DFT results

C2 Si1 Sn1 (space group Cm, No. 8) by r2SCAN meta-GGA => enthalpy of formation 0.6 eV atom⁻¹
Be1 Hg5 Se2 Te4 (space group P3m1, No. 156) by vdW-DF-cx (remark: doubtful: it includes the strain energy of another functional's geometry) => enthalpy of formation -0.1 eV atom⁻¹
Ta2 Ti1 W4 (space group R-3m, No. 166) by PET-OMat-S (machine-learned potential) => enthalpy of formation 0.0 eV atom⁻¹
Al7Sb (space group P-6m2) by r2SCAN meta-GGA => enthalpy of formation 0.2 eV atom⁻¹
Cu4 Mg1 Ti1 (space group Cmmm, No. 65) by r2SCAN+SOC => enthalpy of formation -0.1 eV atom⁻¹
Hf2Nb2CN3 (space group P-3m1) by r2SCAN+rVV10 => enthalpy of formation -1.4 eV atom⁻¹
Ba1 Mg3 (space group Pmmm, No. 47) by MS-PBEl => enthalpy of formation 0.0 eV atom⁻¹
Ga2 Ge1 Pd2 (space group P-3m1, No. 164) by MACE-MPA-0 (machine-learned potential) => enthalpy of formation -0.4 eV atom⁻¹